Computed values

Calculations on Ag₂MgSnTe₄ (I4̄) with r²SCAN+rVV10 yield an E_form of -0.35 eV per atom.